Simulation summary

RbSb2Se4 in P-1, (001)-oriented surface, 9.3-Å-thick slab by r²SCAN+D3(BJ)-ATM → ionization energy 5.31 eV